Computed values

HISS gives Ni3AgSn2Sb (Cm, monoclinic) (+1.5% equibiaxial strain in (100)) a calculated bandgap of 0.00 eV.